Simulation summary

compound & system & method & shortest bond from adsorbate O to surface Mo [Å] \\
\hline
OH adsorbate on the clean (110) surface of molybdenum & coverage 0.89 per nm², intact & rev-vdW-DF2 & 2.14 \\